Simulation summary

crystal & system & theory & remark & core-level Sn 3d5/2 binding-energy shift (relative to Sn bonded to 3 N and C in gaseous Sn(iPr)(NMe2)3) [eV] \\
\hline
hydroxylated wurtzite ZnO(0001), with 5.6 bridging OH per nm² & Sn atom (in C5H14NOSn; bonded to O, C and N, and to 2 O of the surface) of the adsorbed product of the step O-Sn(iPr)(NMe2)2* + H2O → O-Sn(iPr)(NMe2)(OH)* + HNMe2 (earlier: Sn(iPr)(NMe2)3 binds at O-H and loses NMe2 as HNMe2), coverage 0.92 per nm² & HSE06 ΔSCF on r2SCAN+rVV10 geometries & not checked against measurements; the slab has an unscreened polarization field; the product may have lower forms & -2.02 \\